First-principles data

| compound | system | theory | remark | result |
|---|---|---|---|---|
| hydroxylated α-cristobalite SiO2(101) with 4.9 single silanols per nm² | reaction O-ZnCl* + H → O-Zn* + HCl (ligand's removal by a hydrogen atom; following O-H* + ZnCl2 → O-ZnCl* + HCl; the grafted Zn is bonded to one O and one OH of the surface), 1.63 nm² cell | HSE06-D3(BJ)//r2SCAN+rVV10 | not checked against measurements | energy barrier measured from the adsorbed state 0.50 eV; transition state energy with respect to the isolated reactants 0.49 eV; E_b,rev referenced to the adsorbed products 0.71 eV; E_a,overall incl. desorption (largest energy increase from any state to a later one) 0.56 eV |
| silicon (100)-(2×1) with a single hydrogen on each dimer atom | etch step Cl(g) → Cl (on its neighbour Si), with the surface's Si-Si parted (the first reaction of Cl• near the Si-Si back bond of (*Si)2(*SiH)SiCl), 1.18 nm² cell | HSE06-D3(BJ)//r2SCAN+rVV10 | this method missed its lab check on barriers; a barrierless path may exist; another bond may react more easily; its electronic state is in doubt; semilocal DFT tends to lower or remove radicals' barriers; the etchant has already bound at the start; the path was followed in a higher electronic state; the saddle may be that of another motion | activation barrier relative to the initial state 0.48 eV |
| β-Si3N4(0001) with 6.0 NH2 and 6.0 NH per nm² | reaction N-H* + Ni(acac)2 → N-Ni(acac)* + Hacac (first ligand exchange), 1.50 nm² cell | rev-vdW-DF2//r2SCAN+rVV10 | r2SCAN+rVV10 missed its lab check on barriers; a spin crossing wasn't calculated | energy barrier measured from the adsorbed state 1.69 eV; transition state energy with respect to the isolated reactants 1.28 eV; E_b,rev referenced to the adsorbed products 0.53 eV |
| amorphous phase of GeS2 | reaction Ge-S + NH3 → Ge-NH2 + H-S of one molecule with one Ge-S bond, at the bond with the lowest transition state found | r2SCAN on r2SCAN+rVV10 geometries | barely checked against measurements; a learned potential made the glass; probably about 0.2 eV too low, to judge by coupled cluster on molecules; the attacked bond doesn't fully break | activation energy relative to the molecule's lowest-energy state next to the bond 1.67 eV |